Simulation summary

Calculations on interstitial F (F_i) in InGa7Sb8 in F-43m, #216 with r2SCAN yield a binding energy of one added F atom of 2.33 eV, a volume that one added F atom takes up of 2.1 Å³ and a change of the cell's net moment with one F atom added of 0.00 μB.

Calculations on interstitial F (F_i) in Gd3AlO6 in Cmc2_1, #36 with r2SCAN (remark: may include the filling of a band) yield a binding energy of one added F atom of 0.96 eV.

With r2SCAN, we obtain for interstitial F (F_i) in MnFe7 in I4/mmm, #139 (remark: with a doubt in its output) a binding energy of one added F atom of 0.85 eV.

Calculations on interstitial F in Al7C3N3 in P63mc with r2SCAN yield a binding energy of one added F atom of 3.55 eV, a volume that one added F atom takes up of 5.5 Å³ and a change of the cell's net moment with one F atom added of 0.00 μB.

Calculations on interstitial F in Sr3W2O9 in C2/c with r2SCAN (remark: with the framework broken) yield a binding energy of one added F atom of 1.00 eV.

Calculations on interstitial F in NiPt3Si4 in P21/m with r2SCAN yield a binding energy of one added F atom of 0.88 eV, a volume that one added F atom takes up of 15.8 Å³ and a change of the cell's net moment with one F atom added of 0.00 μB.

With r2SCAN, we obtain for interstitial F (F_i) in NbP in I4_1md, #109 a binding energy of one added F atom of 1.48 eV, a volume that one added F atom takes up of 9.9 Å³ and a change of the cell's net moment with one F atom added of 0.00 μB.

Calculations on interstitial F (F_i) in Zr5O2N5 in C2/m, #12 with r2SCAN yield a binding energy of one added F atom of 1.68 eV, a volume that one added F atom takes up of 10.5 Å³ and a change of the cell's net moment with one F atom added of 0.00 μB.

Calculations on interstitial F (F_i) in HfZr5N5 in C2/m, #12 with r2SCAN yield a binding energy of one added F atom of 3.08 eV, a volume that one added F atom takes up of 3.0 Å³ and a change of the cell's net moment with one F atom added of 0.00 μB.

With r2SCAN, we obtain for interstitial F (F_i) in ScSi3 in Cmcm, #63 (remark: with the framework broken) a binding energy of one added F atom of 2.67 eV.

Calculations on interstitial F (F_i) in Zr5NbC5 in C2/m, #12 with r2SCAN yield a binding energy of one added F atom of 4.59 eV, a volume that one added F atom takes up of 1.2 Å³ and a change of the cell's net moment with one F atom added of 0.00 μB.

With r2SCAN, we obtain for interstitial F (F_i) in Hf6N5 in C2/m, #12 a binding energy of one added F atom of 2.60 eV, a volume that one added F atom takes up of 5.4 Å³ and a change of the cell's net moment with one F atom added of 0.00 μB.

With r2SCAN, we obtain for interstitial F in BaMg6Ge2 in P4/mmm a binding energy of one added F atom of 4.54 eV, a volume that one added F atom takes up of 4.8 Å³ and a change of the cell's net moment with one F atom added of 0.00 μB.

With PBEsol, we obtain for interstitial F (F_i) in ScZr3N4 in Pm-3m, #221 a binding energy of one added F atom of -0.03 eV, a volume that one added F atom takes up of 11.0 Å³ and a change of the cell's net moment with one F atom added of 0.00 μB.

With r2SCAN, we obtain for interstitial F (F_i) in Zr5Al3N in P6_3/mcm, #193 (remark: with a doubt in its output) a binding energy of one added F atom of 3.17 eV.

Calculations on interstitial F (F_i) in NbIrGe in Pnma, #62 with r2SCAN yield a binding energy of one added F atom of 0.11 eV, a volume that one added F atom takes up of 10.2 Å³ and a change of the cell's net moment with one F atom added of 0.00 μB.

With r2SCAN, we obtain for interstitial F in NiIr2 in Immm a binding energy of one added F atom of -1.97 eV, a volume that one added F atom takes up of 13.4 Å³ and a change of the cell's net moment with one F atom added of 2.67 μB.

With r2SCAN, we obtain for interstitial F (F_i) in TaW7 in P4/mmm, #123 a binding energy of one added F atom of -2.08 eV, a volume that one added F atom takes up of 11.9 Å³ and a change of the cell's net moment with one F atom added of 0.00 μB.

Calculations on interstitial F (F_i) in MgZr2N in R-3m, #166 with r2SCAN yield a binding energy of one added F atom of 4.34 eV, a volume that one added F atom takes up of 8.5 Å³ and a change of the cell's net moment with one F atom added of 0.00 μB.

With r2SCAN, we obtain for interstitial F (F_i) in Ti2ZnN in Cmcm, #63 a binding energy of one added F atom of 3.00 eV, a volume that one added F atom takes up of 7.1 Å³ and a change of the cell's net moment with one F atom added of 0.00 μB.

Calculations on interstitial F in HfMoC2 in R3m with r2SCAN (remark: with the framework broken) yield a binding energy of one added F atom of -1.13 eV.

Calculations on interstitial F in Zr5CN4 in R-3m with r2SCAN yield a binding energy of one added F atom of 0.59 eV, a volume that one added F atom takes up of 11.3 Å³ and a change of the cell's net moment with one F atom added of 0.00 μB.

With r2SCAN, we obtain for interstitial F (F_i) in MnP-type IrSi (remark: with the framework broken) a binding energy of one added F atom of -0.02 eV.

Calculations on interstitial F (F_i) in Gd2WO6 in P2_12_12_1, #19 with r2SCAN yield a binding energy of one added F atom of 0.87 eV, a volume that one added F atom takes up of 7.8 Å³ and a change of the cell's net moment with one F atom added of 1 μB.